We ran HSE06 hybrid DFT on the (110) surface of Ru2Rh2NiAl5 (P4mm) (8.4 Å film) and found that its density of states within about 0.2 eV of the Fermi level is 0.293 states/eV per atom. When the (10-10) surface of Sc3Pt4In (R-3m) (6.6 Å film) is calculated with r2SCAN meta-GGA, the density of states within about 0.2 eV of the Fermi level is 0.544 states/eV per atom. When the Cu5Zn6 (010) surface (Immm) (9.4 Å thick layer) is calculated with HSE06 hybrid DFT (remark: doubtful), the density of states within about 0.2 eV of the Fermi level is 0.239 states/eV per atom. We ran DFT (PBEsol) on the Zr4NiP (101) surface (P4/mcc) (6.1 Å thick layer) and found that its density of states within about 0.2 eV of the Fermi level is 1.127 states/eV per atom. When the TiNi4Cu3 (100) surface (I4/mmm) (5.5 Å thick layer) is calculated with HSE06 hybrid DFT, the density of states within about 0.2 eV of the Fermi level is 0.344 states/eV per atom. We ran DFT (PBEsol) on the NiSbO2 (010) surface (C2221) (8.4 Å thick layer) and found that its density of states within about 0.2 eV of the Fermi level is 0.351 states/eV per atom, its spin polarisation near the Fermi level is -36.66 % and its largest spin moment on one atom is 0.877 μB. When the Mg2Pt3Pd8 (010) surface (P-1) (11.8 Å thick layer) is calculated with HSE06 hybrid DFT, the density of states within about 0.2 eV of the Fermi level is 0.789 states/eV per atom. We ran N12 on the Mg3Ag2Ga9 (100) surface (C2/m) (12.0 Å thick layer) (remark: doubtful) and found that its density of states within about 0.2 eV of the Fermi level is 0.353 states/eV per atom.